DFT results

[binary-encounter-Bethe (BEB) theory on Hartree-Fock orbitals with an ωB97M-V threshold] gaseous dmae, name: 2-dimethylaminoethoxyl radical (remark: not checked against measurements): electron-impact total ionization cross section (TICS) at 10 eV = 0.174 Å², electron-impact total ionization cross section (TICS) at 12 eV = 0.467 Å², electron-impact total ionization cross section (TICS) at 15 eV = 1.24 Å², electron-impact total ionization cross section (TICS) at 20 eV = 3.80 Å², electron-impact total ionization cross section (TICS) at 30 eV = 8.25 Å², electron-impact total ionization cross section (TICS) at 50 eV = 12.4 Å²
[binary-encounter-Bethe (BEB) theory on Hartree-Fock orbitals with an ωB97M-V threshold] gaseous Bi(vinyl)3, name: trivinylbismuth (remark: not checked against measurements): electron-impact total ionization cross section (TICS) at 10 eV = 0.399 Å², electron-impact total ionization cross section (TICS) at 12 eV = 1.92 Å², electron-impact total ionization cross section (TICS) at 15 eV = 4.46 Å², electron-impact total ionization cross section (TICS) at 20 eV = 8.66 Å², electron-impact total ionization cross section (TICS) at 30 eV = 14.6 Å², electron-impact total ionization cross section (TICS) at 50 eV = 19.0 Å²
[binary-encounter-Bethe (BEB) theory on Hartree-Fock orbitals with an ωB97M-V threshold] gaseous Pd(acac)2, name: bis(acetylacetonato)palladium (remark: not checked against measurements; Hartree-Fock's electronic state may differ from DFT's): electron-impact total ionization cross section (TICS) at 10 eV = 0.454 Å², electron-impact total ionization cross section (TICS) at 12 eV = 1.20 Å², electron-impact total ionization cross section (TICS) at 15 eV = 3.20 Å², electron-impact total ionization cross section (TICS) at 20 eV = 9.19 Å², electron-impact total ionization cross section (TICS) at 30 eV = 19.3 Å², electron-impact total ionization cross section (TICS) at 50 eV = 28.7 Å²
[binary-encounter-Bethe (BEB) theory on Hartree-Fock orbitals with an ωB97M-V threshold] gaseous PbI2, name: lead diiodide (remark: not checked against measurements; too low, as an outer core shell is left out): electron-impact total ionization cross section (TICS) at 10 eV = 0.411 Å², electron-impact total ionization cross section (TICS) at 12 eV = 2.45 Å², electron-impact total ionization cross section (TICS) at 15 eV = 5.76 Å², electron-impact total ionization cross section (TICS) at 20 eV = 9.66 Å², electron-impact total ionization cross section (TICS) at 30 eV = 13.7 Å², electron-impact total ionization cross section (TICS) at 50 eV = 15.4 Å²
[binary-encounter-Bethe (BEB) theory on Hartree-Fock orbitals with an ωB97M-V threshold] gaseous SiCl2(SMe2), name: dichloro(dimethyl sulfide)silicon (remark: not checked against measurements): electron-impact total ionization cross section (TICS) at 10 eV = 0.489 Å², electron-impact total ionization cross section (TICS) at 12 eV = 1.17 Å², electron-impact total ionization cross section (TICS) at 15 eV = 3.32 Å², electron-impact total ionization cross section (TICS) at 20 eV = 7.58 Å², electron-impact total ionization cross section (TICS) at 30 eV = 13.5 Å², electron-impact total ionization cross section (TICS) at 50 eV = 18.0 Å²
[binary-encounter-Bethe (BEB) theory on Hartree-Fock orbitals with an ωB97M-V threshold] gaseous InMe2(iPr), name: isopropyldimethylindium (remark: not checked against measurements): electron-impact total ionization cross section (TICS) at 10 eV = 0.392 Å², electron-impact total ionization cross section (TICS) at 12 eV = 1.08 Å², electron-impact total ionization cross section (TICS) at 15 eV = 2.66 Å², electron-impact total ionization cross section (TICS) at 20 eV = 6.85 Å², electron-impact total ionization cross section (TICS) at 30 eV = 12.7 Å², electron-impact total ionization cross section (TICS) at 50 eV = 17.6 Å²
[binary-encounter-Bethe (BEB) theory on Hartree-Fock orbitals with an ωB97M-V threshold] gaseous ZnMe(CH2tBu), name: methyl(neopentyl)zinc (remark: not checked against measurements): electron-impact total ionization cross section (TICS) at 10 eV = 0.194 Å², electron-impact total ionization cross section (TICS) at 12 eV = 0.603 Å², electron-impact total ionization cross section (TICS) at 15 eV = 2.27 Å², electron-impact total ionization cross section (TICS) at 20 eV = 6.48 Å², electron-impact total ionization cross section (TICS) at 30 eV = 12.7 Å², electron-impact total ionization cross section (TICS) at 50 eV = 18.0 Å²
[binary-encounter-Bethe (BEB) theory on Hartree-Fock orbitals with an ωB97M-V threshold] gaseous Ge(SiH3)4, name: tetrakis(silyl)germane (remark: not checked against measurements): electron-impact total ionization cross section (TICS) at 10 eV = 0.322 Å², electron-impact total ionization cross section (TICS) at 12 eV = 1.71 Å², electron-impact total ionization cross section (TICS) at 15 eV = 4.68 Å², electron-impact total ionization cross section (TICS) at 20 eV = 10.2 Å², electron-impact total ionization cross section (TICS) at 30 eV = 17.4 Å², electron-impact total ionization cross section (TICS) at 50 eV = 21.5 Å²
[binary-encounter-Bethe (BEB) theory on Hartree-Fock orbitals with an ωB97M-V threshold] gaseous TeCl2, name: tellurium dichloride (remark: not checked against measurements): electron-impact total ionization cross section (TICS) at 10 eV = 0.287 Å², electron-impact total ionization cross section (TICS) at 12 eV = 0.792 Å², electron-impact total ionization cross section (TICS) at 15 eV = 2.13 Å², electron-impact total ionization cross section (TICS) at 20 eV = 4.95 Å², electron-impact total ionization cross section (TICS) at 30 eV = 8.33 Å², electron-impact total ionization cross section (TICS) at 50 eV = 10.7 Å²
[binary-encounter-Bethe (BEB) theory on Hartree-Fock orbitals with an ωB97M-V threshold] gaseous CuCp(OH), name: (cyclopentadienyl)(hydroxo)copper (remark: not checked against measurements; Hartree-Fock's electronic state may differ from DFT's): electron-impact total ionization cross section (TICS) at 10 eV = 0.386 Å², electron-impact total ionization cross section (TICS) at 12 eV = 1.05 Å², electron-impact total ionization cross section (TICS) at 15 eV = 2.23 Å², electron-impact total ionization cross section (TICS) at 20 eV = 4.92 Å², electron-impact total ionization cross section (TICS) at 30 eV = 9.14 Å², electron-impact total ionization cross section (TICS) at 50 eV = 13.1 Å²
[binary-encounter-Bethe (BEB) theory on Hartree-Fock orbitals with an ωB97M-V threshold] gaseous SiEtCl2, name: dichloro(ethyl)silicon (remark: not checked against measurements): electron-impact total ionization cross section (TICS) at 10 eV = 0.251 Å², electron-impact total ionization cross section (TICS) at 12 eV = 0.510 Å², electron-impact total ionization cross section (TICS) at 15 eV = 1.78 Å², electron-impact total ionization cross section (TICS) at 20 eV = 5.20 Å², electron-impact total ionization cross section (TICS) at 30 eV = 9.97 Å², electron-impact total ionization cross section (TICS) at 50 eV = 13.8 Å²
[binary-encounter-Bethe (BEB) theory on Hartree-Fock orbitals with an ωB97M-V threshold] gaseous TeI3, name: tellurium triiodide (remark: not checked against measurements): electron-impact total ionization cross section (TICS) at 10 eV = 0.436 Å², electron-impact total ionization cross section (TICS) at 12 eV = 2.53 Å², electron-impact total ionization cross section (TICS) at 15 eV = 6.56 Å², electron-impact total ionization cross section (TICS) at 20 eV = 11.9 Å², electron-impact total ionization cross section (TICS) at 30 eV = 17.5 Å², electron-impact total ionization cross section (TICS) at 50 eV = 20.4 Å²
[binary-encounter-Bethe (BEB) theory on Hartree-Fock orbitals with an ωB97M-V threshold] gaseous MoPhF5, name: pentafluoro(phenyl)molybdenum (remark: not checked against measurements; Hartree-Fock's electronic state may differ from DFT's): electron-impact total ionization cross section (TICS) at 10 eV = 0.0293 Å², electron-impact total ionization cross section (TICS) at 12 eV = 0.529 Å², electron-impact total ionization cross section (TICS) at 15 eV = 1.43 Å², electron-impact total ionization cross section (TICS) at 20 eV = 3.89 Å², electron-impact total ionization cross section (TICS) at 30 eV = 9.71 Å², electron-impact total ionization cross section (TICS) at 50 eV = 15.8 Å²
[binary-encounter-Bethe (BEB) theory on Hartree-Fock orbitals with an ωB97M-V threshold] gaseous AuI, name: gold monoiodide (remark: not checked against measurements; its ionization threshold is unsure; Hartree-Fock's electronic state may differ from DFT's): electron-impact total ionization cross section (TICS) at 10 eV = 0.530 Å², electron-impact total ionization cross section (TICS) at 12 eV = 1.78 Å², electron-impact total ionization cross section (TICS) at 15 eV = 3.59 Å², electron-impact total ionization cross section (TICS) at 20 eV = 6.36 Å², electron-impact total ionization cross section (TICS) at 30 eV = 9.49 Å², electron-impact total ionization cross section (TICS) at 50 eV = 11.4 Å²
[binary-encounter-Bethe (BEB) theory on Hartree-Fock orbitals with an ωB97M-V threshold] gaseous MoCl(CO)3, name: tricarbonylchloromolybdenum (remark: not checked against measurements; Hartree-Fock's electronic state may differ from DFT's): electron-impact total ionization cross section (TICS) at 10 eV = 0.136 Å², electron-impact total ionization cross section (TICS) at 12 eV = 0.667 Å², electron-impact total ionization cross section (TICS) at 15 eV = 2.02 Å², electron-impact total ionization cross section (TICS) at 20 eV = 4.57 Å², electron-impact total ionization cross section (TICS) at 30 eV = 9.25 Å², electron-impact total ionization cross section (TICS) at 50 eV = 13.5 Å²
[binary-encounter-Bethe (BEB) theory on Hartree-Fock orbitals with an ωB97M-V threshold] gaseous CCl2Br, name: bromodichloromethyl radical (remark: not checked against measurements): electron-impact total ionization cross section (TICS) at 10 eV = 0.169 Å², electron-impact total ionization cross section (TICS) at 12 eV = 0.393 Å², electron-impact total ionization cross section (TICS) at 15 eV = 1.66 Å², electron-impact total ionization cross section (TICS) at 20 eV = 4.32 Å², electron-impact total ionization cross section (TICS) at 30 eV = 8.01 Å², electron-impact total ionization cross section (TICS) at 50 eV = 11.0 Å²
[binary-encounter-Bethe (BEB) theory on Hartree-Fock orbitals with an ωB97M-V threshold] gaseous CHBr, name: bromomethylene (remark: not checked against measurements; a ground state's spin is unsure): electron-impact total ionization cross section (TICS) at 10 eV = 0.0625 Å², electron-impact total ionization cross section (TICS) at 12 eV = 0.384 Å², electron-impact total ionization cross section (TICS) at 15 eV = 1.23 Å², electron-impact total ionization cross section (TICS) at 20 eV = 2.78 Å², electron-impact total ionization cross section (TICS) at 30 eV = 4.70 Å², electron-impact total ionization cross section (TICS) at 50 eV = 6.14 Å²
[binary-encounter-Bethe (BEB) theory on Hartree-Fock orbitals with an ωB97M-V threshold] gaseous AuMe, name: methylgold (remark: not checked against measurements; Hartree-Fock's electronic state may differ from DFT's): electron-impact total ionization cross section (TICS) at 10 eV = 0.121 Å², electron-impact total ionization cross section (TICS) at 12 eV = 0.464 Å², electron-impact total ionization cross section (TICS) at 15 eV = 1.55 Å², electron-impact total ionization cross section (TICS) at 20 eV = 3.69 Å², electron-impact total ionization cross section (TICS) at 30 eV = 6.50 Å², electron-impact total ionization cross section (TICS) at 50 eV = 8.72 Å²
[binary-encounter-Bethe (BEB) theory on Hartree-Fock orbitals with an ωB97M-V threshold] gaseous Sn(allyl)Cl3, name: (allyl)trichlorotin (remark: not checked against measurements): electron-impact total ionization cross section (TICS) at 10 eV = 0.0491 Å², electron-impact total ionization cross section (TICS) at 12 eV = 0.370 Å², electron-impact total ionization cross section (TICS) at 15 eV = 2.13 Å², electron-impact total ionization cross section (TICS) at 20 eV = 6.64 Å², electron-impact total ionization cross section (TICS) at 30 eV = 13.0 Å², electron-impact total ionization cross section (TICS) at 50 eV = 18.1 Å²
[binary-encounter-Bethe (BEB) theory on Hartree-Fock orbitals with an ωB97M-V threshold] gaseous n-Si4H10, name: tetrasilane (remark: not checked against measurements): electron-impact total ionization cross section (TICS) at 10 eV = 0.0536 Å², electron-impact total ionization cross section (TICS) at 12 eV = 0.670 Å², electron-impact total ionization cross section (TICS) at 15 eV = 3.03 Å², electron-impact total ionization cross section (TICS) at 20 eV = 7.46 Å², electron-impact total ionization cross section (TICS) at 30 eV = 13.3 Å², electron-impact total ionization cross section (TICS) at 50 eV = 16.7 Å²
[binary-encounter-Bethe (BEB) theory on Hartree-Fock orbitals with an ωB97M-V threshold] gaseous SiMe2(OEt)2, name: diethoxydimethylsilane (remark: not checked against measurements): electron-impact total ionization cross section (TICS) at 10 eV = 0.0109 Å², electron-impact total ionization cross section (TICS) at 12 eV = 0.271 Å², electron-impact total ionization cross section (TICS) at 15 eV = 1.56 Å², electron-impact total ionization cross section (TICS) at 20 eV = 6.14 Å², electron-impact total ionization cross section (TICS) at 30 eV = 13.4 Å², electron-impact total ionization cross section (TICS) at 50 eV = 20.0 Å²
[binary-encounter-Bethe (BEB) theory on Hartree-Fock orbitals with an ωB97M-V threshold] gaseous Mo(iPr)Cl5, name: pentachloro(isopropyl)molybdenum (remark: not checked against measurements; Hartree-Fock's electronic state may differ from DFT's): electron-impact total ionization cross section (TICS) at 10 eV = 0.0566 Å², electron-impact total ionization cross section (TICS) at 12 eV = 0.492 Å², electron-impact total ionization cross section (TICS) at 15 eV = 3.06 Å², electron-impact total ionization cross section (TICS) at 20 eV = 9.23 Å², electron-impact total ionization cross section (TICS) at 30 eV = 18.0 Å², electron-impact total ionization cross section (TICS) at 50 eV = 25.3 Å²
[binary-encounter-Bethe (BEB) theory on Hartree-Fock orbitals with an ωB97M-V threshold] gaseous GaMe2(OSiMe3), name: dimethyl(trimethylsiloxo)gallium (remark: not checked against measurements): electron-impact total ionization cross section (TICS) at 10 eV = 0.0594 Å², electron-impact total ionization cross section (TICS) at 12 eV = 0.508 Å², electron-impact total ionization cross section (TICS) at 15 eV = 1.98 Å², electron-impact total ionization cross section (TICS) at 20 eV = 7.06 Å², electron-impact total ionization cross section (TICS) at 30 eV = 14.2 Å², electron-impact total ionization cross section (TICS) at 50 eV = 20.3 Å²
[binary-encounter-Bethe (BEB) theory on Hartree-Fock orbitals with an ωB97M-V threshold] gaseous SiCl4(PMe3), name: tetrachloro(trimethylphosphine)silicon (remark: not checked against measurements): electron-impact total ionization cross section (TICS) at 10 eV = 0.0956 Å², electron-impact total ionization cross section (TICS) at 12 eV = 0.630 Å², electron-impact total ionization cross section (TICS) at 15 eV = 3.08 Å², electron-impact total ionization cross section (TICS) at 20 eV = 9.19 Å², electron-impact total ionization cross section (TICS) at 30 eV = 18.0 Å², electron-impact total ionization cross section (TICS) at 50 eV = 25.2 Å²